Calculated properties

Y$_2$Rh$_3$Ge (yttrium rhodium germanide) (space group #166)
functional: PBEsol
bulk resistivity at room temperature: 26.0 micro-ohm cm

BaPdGe$_2$ (barium palladium germanide) (space group #166)
functional: PET-OMat-S (machine-learned potential)
E$_f$: -0.63 eV per atom